Calculated properties

DFT (r2SCAN) run on HoCu₄Cd (No. 216), (110) surface, terminated by half a plane of Cu over HoCu₂Cd finished: work function Φ = 4.21 eV
r2SCAN with HSE06 band edges run on Ga₃AlN₄ (No. 215), N antisite on the Ga site, growth conditions most conducive to defect formation finished: formation energy with the Fermi level at midgap = 8.97 eV
PBE0 run on rhombohedral perovskite LaAlO₃, defect pair of N on the O site and an O vacancy defect finished: pairing energy (positive if bound) for (N_O-Vac_O)••• from N_O• + Vac_O•• = 0.35 eV, pairing energy (positive if bound) for (N_O-Vac_O)•• from N_O× + Vac_O•• = 0.39 eV, pairing energy (positive if bound) for (N_O-Vac_O)• from N_O′ + Vac_O•• = 0.58 eV, pairing energy (positive if bound) for (N_O-Vac_O)× from N_O′ + Vac_O• = 0.36 eV, pairing energy (positive if bound) for (N_O-Vac_O)′ from N_O′ + Vac_O× = 0.17 eV
hybrid DFT (HSE06) run on CsSbO₂ (No. 15), (110) surface, terminated by Cs over O, from the bulk band edges finished: EA = 0.22 eV